Calculated properties

## Ba2CdH6 in Fm-3m, cubic, keeping the Ba2MgH6 lattice
PBEsol results
lowest optical phonon at the zone centre (negative if imaginary): 104.1 cm⁻¹
mean electronic relative permittivity: 6.237
long-wavelength refractive index (mean over directions): 2.497
birefringence (extraordinary less ordinary index): 0.000

## gadolinium aluminate in R-3c, rhombohedral
r2SCAN results
lowest optical phonon at the zone centre (negative if imaginary): 38.64 cm⁻¹

## SrAu2AgAl2 in P-3m1
HISS results
density of states within about 0.2 eV of the Fermi level: 0.261 states/eV per atom

## tricopper antimonide in I4/mmm, tetragonal, keeping the Ni3Sb lattice
r²SCAN+rVV10 results
density of states within about 0.2 eV of the Fermi level: 0.337 states/eV per atom
mean Fermi velocity: 8.543 10⁵ m/s